First-principles data

formula & space group & system & method & remark & result \\
\hline
am-SiO2 with a surface OH concentration of 4.1 per nm² & - & O atom (in a molecule with no bond to the surface; bonded to C and Si; accepting an H bond from O) of intact adsorbed (3-aminopropyl)triethoxysilane, adsorption density 0.69 nm⁻² & r2SCAN ΔSCF on r2SCAN+rVV10 geometries & not checked against measurements; one small patch, and a learned potential made the glass; the surface is metastable, as it has a lower form & core-level O 1s binding-energy shift (relative to O bonded to C and Si in gaseous APTES) 0.95 eV; initial-state part of the O 1s shift (relative to O bonded to C and Si in gaseous APTES) 1.64 eV; final-state (screening) part of the O 1s shift (relative to O bonded to C and Si in gaseous APTES) -0.69 eV \\
HfO2 on Al2O3 (both amorphous) & - & O atom (bonded to 1 Al at 1.81 Å and 4 Hf at 2.06 to 2.71 Å; 2.3 Å from the defect's centre; 0.5 Å into the amorphous HfO2 from the interface) at an O vacancy (charge -1; spin moment 1 μB; 1.7 Å into the amorphous HfO2 from the interface) in a stack & r2SCAN ΔSCF on HSE06 geometries & atoms' shifts narrowly missed their lab check; one small model of the interface; the mean of any spin-split line; includes a wider rearrangement of the stack & O 1s core-level shift relative to the same atom in the defect-free structure -0.22 eV \\
α-Al2O3 & R-3c & As_Al, charge +2, atom: O with 1 As at 1.80 Å and 3 Al at 1.93 to 2.12 Å, 1.8 Å from the defect & r2SCAN ΔSCF & such values missed their lab check & ΔBE(O 1s) vs. defect-free bulk 1.70 eV; O 1s BE shift due to initial-state effects, relative to the perfect lattice 2.17 eV; screening contribution to the O 1s binding-energy shift with respect to the pristine crystal -0.47 eV \\
a-InGaZnO4 (low density, 5.24 g/cc) & - & O atom (of a hydroxyl; neighbours Zn at 1.91 Å (which has 4 O), Zn at 2.03 Å (4 O); H at 1.005 Å; 1.0 Å from the defect) at interstitial H (charge -1; as a hydroxyl; nearest metals Zn at 2.4 Å, Zn at 2.4 Å, Ga at 2.6 Å, In at 2.9 Å and In at 3.5 Å) & HSE06 ΔSCF on r2SCAN geometries & a learned potential made the glass; it may ionize in a larger cell; metals trap two of the electrons, and in HSE06 such forms are almost never as stable as charge +1; without the cell's charged background, about 0.2 eV higher per unit of positive charge & O 1s BE shift vs. mean O BE of the defect-free film 0.20 eV \\
am-HfO2 with a surface OH concentration of 6.7 per nm² & - & O atom (in ClMoO2; bonded to Mo, and to Hf of the surface) of the adsorbed product of the step O-H* + MoO2Cl2 → O-MoO2Cl* + HCl, adsorption density 0.84 nm⁻² & HSE06 ΔSCF on r2SCAN+rVV10 geometries & not checked against measurements; one small patch, and a learned potential made the glass; the product may have lower forms & EB(O 1s) − EB(O 1s, O bonded to Mo in MoO2Cl2 gas) -3.42 eV \\
bare RuAl(110) surface & - & O atom (in CO; bonded to C) of reacted Mo(CO)6 (split into C5MoO5 (on Al and Ru) and CO (on Al and Ru)), adsorption density 1.00 nm⁻² & PBEsol ΔSCF on r2SCAN+rVV10 geometries & not checked against measurements; other products may be lower & chemical shift ΔEb of the O 1s photoelectron line against C-bonded O in Mo hexacarbonyl vapour, on adding the substrate's work function before adsorption -4.13 eV \\
amorphous HfO2 film with TiN(001) top and bottom electrodes & - & O atom (bonded to 3 Hf at 2.07 to 2.18 Å; 4.1 Å into the amorphous HfO2 from the electrode's outer plane) in a stack & LAK ΔSCF on r2SCAN geometries & atoms' shifts narrowly missed their lab check; one small model of the interface; the stack has a lower, rebuilt form; the shift's zero is unsure by a few tenths of an eV & O 1s XPS chemical shift referenced to the average binding energy of amorphous HfO2 sites 3 to 5.5 Å from the metal -0.20 eV \\
SiO2/Si0.75Ge0.25(001) system with the in-plane lattice parameter fixed to that of Si & - & O atom (bonded to 2 Si at 1.60 to 1.64 Å with an angle of 146°; 3.2 Å from the defect's centre; 0.8 Å into the amorphous SiO2 from the interface) at a Si dangling bond (backed by two Si and one Ge, a model of the Pb1 centre) (charge -1; 0.7 Å into the Si0.75Ge0.25 from the interface) in a stack & PBEsol ΔSCF on HSE06 geometries & atoms' shifts narrowly missed their lab check; one small model of the interface; the alloy is an ordered stand-in & core-level shift (CLS) of O 1s from its mean binding energy inside the pristine (defect-free) amorphous SiO2 -1.25 eV; initial-state O 1s CLS vs. the mean line of the defect-free a-SiO2 interior -0.51 eV; O 1s CLS, screening part (ref. mean line inside defect-free a-SiO2) -0.74 eV \\
Al2O3 on InGaZnO4 (both amorphous) & - & O atom (bonded to 1 H at 0.99 Å, 1 Ga at 1.90 Å and 1 Zn at 1.99 Å; bonded to the added H; 2.2 Å into the amorphous InGaZnO4 from the interface) at a Ga vacancy with added 2 H (charge +1; 2.0 Å into the amorphous InGaZnO4 from the interface) in a stack & r2SCAN ΔSCF on HSE06 geometries & atoms' shifts narrowly missed their lab check; one small model of the interface; includes a wider rearrangement of the stack; a lower structure may be missing & O 1s core-level shift relative to the same atom in the defect-free structure 1.87 eV \\
amorphous Ga-Zn-O with Ga:Zn = 2:1 & - & O atom (neighbours Ga at 1.84 Å (which has 4 O), Ga at 1.86 Å (4 O), Zn at 1.91 Å (4 O)), non-defective cell, melt-quench realization 1 & r2SCAN ΔSCF & not checked against measurements; a learned potential made the glass & O 1s BE shift vs. mean O BE of the defect-free film 0.31 eV \\
amorphous In-Ga-Zn oxide (In:Ga:Zn = 3:1:2) & - & O atom (neighbours Ga at 1.85 Å (which has 5 O), Zn at 1.97 Å (4 O), Zn at 2.02 Å (4 O), In at 2.25 Å (4 O); 2.87 Å from the defect) at an O vacancy (charge 0; the missing O was bonded to 2 In and 1 Ga; nearest metals In at 1.5 Å, In at 1.6 Å, Ga at 2.9 Å, Ga at 3.1 Å and In at 3.4 Å) & LAK ΔSCF on r2SCAN geometries & not checked against measurements; a learned potential made the glass; it may ionize in a larger cell; includes a lasting rearrangement of the glass & O 1s BE shift vs. mean O BE of the defect-free film -0.17 eV \\
o-Hf0.5Zr0.5O2 layer with TiN(111) contacts on both sides and a surplus of 5.6 O atoms per nm² & - & added O atom (bonded to 4 Ti at 1.91 to 2.00 Å; 2.6 Å into the electrode from the electrode's outer plane that the polarization points towards) at interstitial O (2.6 Å into the electrode from the electrode's outer plane that the polarization points towards) in a stack & PBEsol ΔSCF on r2SCAN geometries & atoms' shifts narrowly missed their lab check; one small model of the interface; the oxide has a head-to-head domain wall; the shift's zero is unsure by a few tenths of an eV; includes this model's interface dipole & core-level O 1s binding-energy shift (relative to the mean line 3 to 5.5 Å from the metal in the orthorhombic Hf0.5Zr0.5O2 without the defect) -1.33 eV; initial-state part of the O 1s shift (relative to the mean line 3 to 5.5 Å from the metal in the orthorhombic Hf0.5Zr0.5O2 without the defect) -0.59 eV; final-state (screening) part of the O 1s shift (relative to the mean line 3 to 5.5 Å from the metal in the orthorhombic Hf0.5Zr0.5O2 without the defect) -0.74 eV \\
amorphous In-Ga-Zn-O (In:Ga:Zn = 1:1:2) & - & O atom (neighbours Zn at 1.83 Å (which has 3 O), Zn at 1.92 Å (4 O), In at 2.10 Å (4 O); 3.96 Å from the defect) at an O vacancy holding one H (charge -1; as H on metal; the missing O was bonded to 3 In and 1 Zn; nearest metals Zn at 1.9 Å, In at 2.2 Å, In at 2.6 Å, In at 3.1 Å and Zn at 3.7 Å) & HSE06 ΔSCF on r2SCAN geometries & not checked against measurements; a learned potential made the glass; metals trap two of the electrons, and in HSE06 such forms are almost never as stable as charge +1; includes a lasting rearrangement of the glass; without the cell's charged background, about 0.2 eV higher per unit of positive charge & O 1s BE shift vs. mean O BE of the defect-free film -1.05 eV \\
model 2 of the amorphous HfO2/amorphous SiO2 heterostructure & - & O atom (bonded to 1 Si at 1.61 Å and 1 Hf at 1.95 Å with an angle of 145°; 0.7 Å into the amorphous HfO2 from the interface) in a stack & r2SCAN ΔSCF on HSE06 geometries & atoms' shifts narrowly missed their lab check; one small model of the interface & O 1s CLS vs. mean BE inside a-HfO2 -0.15 eV \\
amorphous In-Zn-O with In:Zn = 1:3 & - & O atom (neighbours Zn at 1.93 Å (which has 4 O), Zn at 2.03 Å (4 O), Zn at 2.11 Å (4 O), In at 2.15 Å (5 O); 2.37 Å from the defect) at an O vacancy holding one H (charge -1; as H on metal; the missing O was bonded to 1 In and 3 Zn; nearest metals Zn at 1.5 Å, Zn at 2.0 Å, Zn at 2.1 Å, In at 2.1 Å and In at 3.5 Å) & LAK ΔSCF on r2SCAN geometries & not checked against measurements; a learned potential made the glass; it may ionize in a larger cell; metals trap two of the electrons, and in HSE06 such forms are almost never as stable as charge +1; without the cell's charged background, about 0.2 eV higher per unit of positive charge & O 1s BE shift vs. mean O BE of the defect-free film -0.33 eV \\
4H-SiC & P63mc & Al_Si–O_i center, 4H polytype, charge -1, on the Si site with 4 C at 1.88 to 1.89 Å, atom: O with 1 C at 1.42 Å, 1 Si at 1.60 Å and 1 Al at 2.20 Å, part of the defect & r2SCAN ΔSCF & such values missed their lab check & O 1s XPS chemical shift vs. O on the C site (q = +2) -2.60 eV; O 1s BE shift due to initial-state effects, relative to the O-on-C defect at q = +2 -3.40 eV; O 1s XPS shift due to final-state effects (referenced to oxygen substituting for carbon in the +2 charge state) 0.80 eV \\
Ru(0001)-(1×1)-H with H in all fcc hollows & - & O atom (in C4H10AlO; bonded to C and Al, and to Ru of the surface) of reacted AlMe2(OiPr) (split into C4H10AlO (on Ru) and CH4 (with H from the slab, with no bond to the surface)), adsorption density 0.99 nm⁻² & RPBE ΔSCF on r2SCAN+rVV10 geometries & not checked against measurements; other products may be lower & core-level O 1s binding-energy shift (relative to O bonded to C and Al in gaseous AlMe2(OiPr), after adding the adsorbate-free surface's work function) -1.14 eV \\
amorphous In-Ga-Zn oxide (In:Ga:Zn = 2:1:1) & - & O atom (of a hydroxyl; neighbours In at 2.13 Å (which has 4 O), In at 2.39 Å (6 O), In at 2.57 Å (6 O); H at 0.968 Å; 0.97 Å from the defect) at interstitial H (charge +1; as a hydroxyl; nearest metals In at 2.6 Å, In at 2.8 Å, In at 2.8 Å, In at 3.0 Å and Ga at 3.1 Å) & r2SCAN ΔSCF & a learned potential made the glass; without the cell's charged background, about 0.2 eV higher per unit of positive charge & O 1s BE shift vs. mean O BE of the defect-free film 1.88 eV \\
Si2N2O & Cmc21 & O on N's site next to interstitial H, charge 0, atom: O with 2 Si at 1.63 Å, part of the defect & r2SCAN ΔSCF & such values missed their lab check & ΔBE(O 1s) vs. defect-free bulk 0.24 eV; O 1s BE shift due to initial-state effects, relative to the perfect lattice 0.16 eV; screening contribution to the O 1s binding-energy shift with respect to the pristine crystal 0.08 eV \\
structural model 3 of SiO2 on (001)-oriented Si & - & O atom (bonded to 2 Si at 1.61 to 1.64 Å with an angle of 166°; 1.6 Å from the defect's centre; 0.3 Å into the amorphous SiO2 from the interface) at a Si dangling bond (backed by two Si and one O) (charge 0; spin moment 1 μB; 0.8 Å into the Si from the interface) in a stack & PBEsol ΔSCF on HSE06 geometries & atoms' shifts narrowly missed their lab check; one small model of the interface; the mean of any spin-split line & O 1s core-level shift relative to the same atom in the defect-free structure -0.03 eV \\
amorphous In-Ga-Zn-O (In:Ga:Zn = 1:2:1) & - & O atom (of a hydroxyl; neighbours Ga at 1.85 Å (which has 4 O), In at 2.13 Å (5 O); H at 0.999 Å; 1.0 Å from the defect) at interstitial H (charge -1; as a hydroxyl; nearest metals Ga at 2.5 Å, Ga at 2.6 Å, Ga at 2.6 Å, In at 2.7 Å and Ga at 3.4 Å) & HSE06 ΔSCF on r2SCAN geometries & a learned potential made the glass; metals trap two of the electrons, and in HSE06 such forms are almost never as stable as charge +1; includes a lasting rearrangement of the glass; without the cell's charged background, about 0.2 eV higher per unit of positive charge & O 1s BE shift vs. mean O BE of the defect-free film 1.08 eV \\
ordered Hf0.5Zr0.5O2 & Pc & Ti_Hf, polar orthorhombic phase, Hf and Zr in alternate (001) planes, charge 0, atom: O with 1 Hf at 2.08 Å, 2 Zr at 2.09 to 2.21 Å and 1 Ti at 2.41 Å, 2.4 Å from the defect & HSE06 ΔSCF on r2SCAN geometries & such values missed their lab check & O 1s BE shift referenced to the same crystallographic site in the pristine host -0.34 eV; O 1s core-level binding energy shift relative to the average over O sites in the perfect crystal -0.10 eV \\
bare Si0.5Ge0.5(100) in the p(2×2) buckled-dimer reconstruction & - & O atom (in ClMoO2; bonded to Mo) of reacted MoO2Cl2 (split into ClMoO2 (on Ge and Si) and Cl (on Si)), adsorption density 0.82 nm⁻² & HSE06 ΔSCF on r2SCAN+rVV10 geometries & not checked against measurements; one random arrangement of the alloy; other products may be lower; less sure, as electrons probably drifted into a level that the hole pulls down & EB(O 1s) − EB(O 1s, O bonded to Mo in MoO2Cl2 gas) -2.65 eV \\
Ge & - & As_Ge–O_i center, at the measured lattice, charge +1, atom: O with 2 Ge at 1.78 to 1.80 Å, part of the defect & PBEsol ΔSCF on r2SCAN geometries & such values missed their lab check; one k-point can split like atoms by about 0.3 eV & O 1s core-level binding energy shift relative to interstitial O in charge state 0 0.33 eV \\